1. unsupported 6-cation-layer ZrO2 (110) slab cleaved from the tetragonal P42/nmc phase, orientation given for a 3.6 × 3.6 × 5.2 Å bulk cell, each surface carrying 1 adsorbed HCl per 26 Å²: HSE06 on r2SCAN+rVV10 geometries (remark: not checked against measurements; the film left that phase as it relaxed, and what it became depends on the search; sensitive to the arrangement of H; the k-mesh can miss a band edge) mean IE of the two faces 8.53 eV, E_vac − E_CBM averaged over both faces 3.65 eV, calculated electronic band gap (counting any surface states) 4.88 eV